Computed values

monoclinic Cu10SnGe (C2/m), 1.5 GPa
functional: r²SCAN
remark: without LO-TO splitting
top zone-centre optical mode: 245 cm⁻¹

tetragonal VPt (P4/mmm), +2% [001] uniaxial strain, lateral dimensions fixed
functional: GGA-PBEsol
remark: without LO-TO splitting
top zone-centre optical mode: 212 cm⁻¹

Pt5InAl4 (P4/mmm)
functional: MACE-MPA-0 (machine-learned potential)
remark: without LO-TO splitting
top zone-centre optical mode: 310 cm⁻¹

SrCa3Ag6Ge2 (R3m)
functional: r²SCAN
remark: without LO-TO splitting
top zone-centre optical mode: 221 cm⁻¹

tetragonal Ga2AlPSb2 (I-4m2), constrained to the Ga2AlAsSb2 lattice
functional: GGA-PBEsol
remark: without LO-TO splitting
top zone-centre optical mode: 269 cm⁻¹

trigonal CaLaPd2As2 (P-3m1)
functional: PET-OMat-S (machine-learned potential)
remark: without LO-TO splitting
top zone-centre optical mode: 209 cm⁻¹

K2NiF4-type Ca2SiO4
functional: r²SCAN
remark: without LO-TO splitting
top zone-centre optical mode: 744 cm⁻¹

cubic BaSnF6 (Fm-3m)
functional: HSE
remark: without LO-TO splitting
top zone-centre optical mode: 604 cm⁻¹

Sb2Ge2O7 (C2/m), at 12 GPa
functional: r²SCAN
remark: without LO-TO splitting
top zone-centre optical mode: 932 cm⁻¹

tetragonal MnCuAl (P4/nmm)
functional: r²SCAN
remark: without LO-TO splitting
top zone-centre optical mode: 359 cm⁻¹

tetragonal Ca2CdWO6 (I4/m), 6 GPa
functional: GGA-PBEsol
remark: without LO-TO splitting
top zone-centre optical mode: 874 cm⁻¹

monoclinic BeCu2BrCl3 (Cm), biaxially strained by -2.4% in the (010) plane
functional: GGA-PBEsol
remark: without LO-TO splitting
top zone-centre optical mode: 554 cm⁻¹

monoclinic HfSe2 (P21/c)
functional: GGA-PBEsol
remark: without LO-TO splitting
top zone-centre optical mode: 242 cm⁻¹

hexagonal HfTaAsP (P63mc)
functional: GGA-PBEsol
remark: without LO-TO splitting
top zone-centre optical mode: 416 cm⁻¹

CuF3 (R-3c), +2.4% biaxial strain in the (10-10) plane
functional: GGA-PBEsol
remark: without LO-TO splitting
top zone-centre optical mode: 553 cm⁻¹

tetragonal Ti3Mo2Al (P4/mmm)
functional: GGA-PBEsol
remark: without LO-TO splitting
top zone-centre optical mode: 317 cm⁻¹

TaWS2Te2 (P3m1)
functional: r²SCAN+rVV10
remark: without LO-TO splitting
top zone-centre optical mode: 378 cm⁻¹

GaAl3N3As (P3m1), -1.6% biaxial strain in the (0001) plane
functional: r²SCAN
remark: without LO-TO splitting
top zone-centre optical mode: 739 cm⁻¹

tetragonal SrMoIr (P4/nmm)
functional: HSE
remark: without LO-TO splitting
top zone-centre optical mode: 268 cm⁻¹

triclinic MgZn2In2Se6 (P1), (100) plane strained biaxially by +2%, remaining dimensions unchanged
functional: r²SCAN
remark: without LO-TO splitting
top zone-centre optical mode: 300 cm⁻¹

tetragonal GdIr2Ga2 (I4/mmm)
functional: HSE
remark: without LO-TO splitting
top zone-centre optical mode: 260 cm⁻¹

trigonal HgMg3S2Te2 (P3m1)
functional: GGA-PBEsol
remark: without LO-TO splitting
top zone-centre optical mode: 358 cm⁻¹

Sc2Hf3N4 (P-3m1)
functional: GGA-PBEsol
remark: without LO-TO splitting
top zone-centre optical mode: 580 cm⁻¹

CaPb2SnTe4 (P4/mmm)
functional: GGA-PBEsol
remark: without LO-TO splitting
top zone-centre optical mode: 152 cm⁻¹